First-principles data

According to PBEsol, trigonal MgZn2S3 in P3m1 has a lattice parameter a of 3.850 Å, a unit cell dimension c of 9.479 Å, a mass density of 3.428 g/cc and a mean nearest-neighbor separation of 2.337 Å.
At the PET-OMAD-S (machine-learned potential) level, KCd4P3 in R-3m (-3% biaxial strain in the (0001) plane) shows a strain energy per atom of 17.17 meV/atom and an average of the two in-plane principal stresses (tension taken as positive) of -4.043 GPa.